With PBE+D3, we obtain for a neutral silicon vacancy defect (next to 2 C) in CSi2 (space group Imm2) (30-site supercell) an average DOS within approximately ±0.4 eV of the Fermi level of 0.034 states/eV per atom.
Calculations on carbon replacing boron in AlB2-type B2V (sublattice concentration 1/16) with PBEsol yield an average DOS within approximately ±0.4 eV of the Fermi level of 0.440 states/eV per atom.
With rev-vdW-DF2, we obtain for arsenic replacing tin (site 3 of 4) in ordered Ge0.2Sn0.8 (space group C2/m) (sublattice concentration 1/24) an average DOS within approximately ±0.4 eV of the Fermi level of 0.150 states/eV per atom.
Calculations on C substituting for N (next to 2 Hf, 2 Ti and 2 Zr) in HfZr2TiN4 (space group Cmmm) (25% C) with r2SCAN yield an average DOS within approximately ±0.4 eV of the Fermi level of 0.312 states/eV per atom.